Calculated properties

the β-Al$_{0.5}$Ga$_{1.5}$O$_3$/β-Al$_{0.75}$In$_{0.25}$GaO$_3$ heterojunction, pseudomorphic on β-Ga$_2$O$_3$(010) was studied in a dielectric-dependent hybrid + SOC, where its conduction-band edge of β-Al$_{0.75}$In$_{0.25}$GaO$_3$ above that of β-Al$_{0.5}$Ga$_{1.5}$O$_3$ equals 0.048 eV, its calculated energy gap of β-Al$_{0.5}$Ga$_{1.5}$O$_3$ equals 5.440 eV and its calculated energy gap of β-Al$_{0.75}$In$_{0.25}$GaO$_3$ equals 5.541 eV.
monoclinic InNbO$_4$(010) with a TiSi$_2$(010) [Cmcm] overlayer was studied in r2SCAN+rVV10 with HSE06 band edges (remark: this method failed a lab check: a barrier's change between two metals on one substrate), where its Φ$_{Bn}$ equals 0.69 eV and its Φ$_{Bp}$ equals 4.18 eV.
Within hybrid DFT (HSE06), phosphorus substitutional impurity on the silicon site at the interface between Mo(110) and 4H-SiC(0001) (1.22×10¹⁴/cm²) (remark: the cell has a built-in field; a lone dopant may differ; an idealized interface; the same calculation in r2SCAN failed its lab check on Si and Ge) is found to have an electron injection barrier at the contact of 1.84 eV and a p-type Schottky barrier height of 1.30 eV.
Ba(110) on Al-ended LiAlO2(101) (γ-LiAlO2 structure) was studied in r2SCAN+rVV10 with HSE06 band edges, where its Φ$_{Bn}$ equals 2.36 eV.
Within r2SCAN+rVV10 with HSE06 band edges, Fd-3m YIr2(111) on C2/c SrAl4O7(100) (remark: this method failed a lab check: a barrier's change between two metals on one substrate) is found to have a Φ$_{Bn}$ of 1.94 eV and a Φ$_{Bp}$ of 3.66 eV.
Within r2SCAN+rVV10, tetragonal K$_2$MgH$_4$(001) grown on orthorhombic InGaN$_2$(100) [wurtzite (11-20)] is found to have a work of separation per unit area of 1.16 J/m2, a shortest nearest-neighbor distance across the interface of 2.17 angstrom and an interface dipole barrier of -3.68 eV.
Within r2SCAN+rVV10 with HSE06 band edges, cubic GeTe(110) with a SnSe(100) [Pnma] overlayer is found to have a valence-band edge of SnSe above that of GeTe of -0.25 eV and a conduction-band edge of SnSe above that of GeTe of 0.45 eV.
Ti$_4$P$_3$ on Ge(110) was studied in DFT (r2SCAN), where its interfacial energy σ equals 1.18 J/m2.
crystalline Ru3Ti on amorphous ZrO2 with 4.5 O/nm² between them was studied in DFT (r2SCAN) (remark: a learned potential made the glass; this method failed its lab check), where its EWF equals 4.390 eV.
tetragonal AlInAs$_2$(112) [zincblende (110)] with a tetragonal AlInP$_2$(112) [zincblende (110)] overlayer, lattice match 2 was studied in hybrid DFT (HSE06) (remark: not checked against measurements), where its valence-band edge of AlInP$_2$ above that of AlInAs$_2$ equals -0.54 eV and its conduction-band edge of AlInP$_2$ above that of AlInAs$_2$ equals 0.23 eV.
a Td-WTe$_2$ contact to ML phosphorene was studied in r2SCAN+rVV10 with HSE06 band edges (remark: this method failed a lab check: a barrier's change between two contacts, against spectra), where its Φ$_{Bn}$ equals 0.875 eV and its Φ$_{Bp}$ equals 0.642 eV.
Within a dielectric-dependent hybrid + SOC, the LaAl$_{0.25}$Y$_{0.75}$O$_3$/PbZr$_{0.25}$Hf$_{0.75}$O$_3$ heterojunction, pseudomorphic on PbZr$_{0.25}$Hf$_{0.75}$O$_3$(001) is found to have a valence-band edge of LaAl$_{0.25}$Y$_{0.75}$O$_3$ above that of PbZr$_{0.25}$Hf$_{0.75}$O$_3$ of -0.435 eV, a calculated energy gap of LaAl$_{0.25}$Y$_{0.75}$O$_3$ of 6.599 eV and a calculated energy gap of PbZr$_{0.25}$Hf$_{0.75}$O$_3$ of 3.499 eV.
cubic Cs$_2$GeF$_6$(111) with a cubic HoMg(111) overlayer was studied in r2SCAN+rVV10 with HSE06 band edges (remark: this method failed a lab check: a barrier's change between two metals on one substrate; 4f levels left out), where its Φ$_{Bn}$ equals 0.17 eV and its Φ$_{Bp}$ equals 8.63 eV.
Within HSE06 + SOC, the Zn$_{0.75}$Mg$_{0.25}$Se$_{0.75}$Te$_{0.25}$/InP$_{0.9375}$Sb$_{0.0625}$ heterojunction, pseudomorphic on InP$_{0.9375}$Sb$_{0.0625}$(110) (remark: this method failed a lab check: barrier for electrons) is found to have a conduction-band edge of InP$_{0.9375}$Sb$_{0.0625}$ above that of Zn$_{0.75}$Mg$_{0.25}$Se$_{0.75}$Te$_{0.25}$ of -0.472 eV.
1L-HfSSe/1L-Mo$_{0.75}$W$_{0.25}$Te$_2$ was studied in r2SCAN+rVV10 with HSE06 band edges (remark: this method failed a lab check: barrier for holes), where its valence-band edge of Mo$_{0.75}$W$_{0.25}$Te$_2$ above that of HfSSe equals 1.106 eV.
Within r2SCAN+rVV10, rhombohedral Bi$_2$Se$_3$(0001) grown on cubic ZrO$_2$(111) is found to have a work of separation per unit area of 0.29 J/m2, a shortest nearest-neighbor distance across the interface of 3.11 angstrom and an interface dipole barrier of -0.09 eV.
cubic ZrIr$_3$(111) grown on hexagonal WSe$_2$(0001) was studied in r2SCAN+rVV10, where its shortest nearest-neighbor distance across the interface equals 2.49 angstrom and its interface dipole barrier equals 0.60 eV.
Within dielectric-dependent PBE0, the Ti$_{0.8}$Ga$_{0.2}$O$_{1.9}$/GaAs insulator-semiconductor interface (remark: a learned potential made the glass; this method failed its lab check) is found to have a calculated insulator band gap of 4.833 eV.
LaGe on H-terminated diamond(110) was studied in r2SCAN with HSE06 band edges (remark: this method failed its lab check), where its Φ$_{Bn}$ equals 3.39 eV and its Φ$_{Bp}$ equals 1.90 eV.
Within r2SCAN+rVV10, lithium metasilicate-type Li$_2$SiO$_3$(100) with a Ca(111) overlayer is found to have an interface distance d$_{int}$ of 2.13 angstrom.
RuSb on GaN(000-1) was studied in DFT (r2SCAN), where its interfacial energy σ equals 1.66 J/m2.
Within DFT (r2SCAN), Ta$_3$B$_4$ on AlGaN$_2$(10$\bar{1}$0) is found to have an interfacial energy σ of 2.45 J/m2.
Within r2SCAN+rVV10, orthorhombic NbB(001) grown on trigonal GaPO$_4$(0001) is found to have a shortest nearest-neighbor distance across the interface of 2.02 angstrom.
orthorhombic perovskite-type CaTiO$_3$(100) with an Au(111) overlayer was studied in r2SCAN+rVV10 (remark: this method failed a lab check: a work of adhesion's change between two substrates), where its interface separation energy equals 0.71 J/m2, its effective work of adhesion min(W$_{sep}$, 2γ_metal) equals 0.71 J/m2 and its θ$_c$ equals 115 deg.